Computed values

Q: What does r2SCAN meta-GGA give for Cs3Ca2PbF9 [#164]?
A: The VB1–VB2 splitting is 1.63 eV.

Task: estimate the r²SCAN+rVV10 result for C8H22N2O7 [#4].
Answer: VB1–VB2 splitting 0.00 eV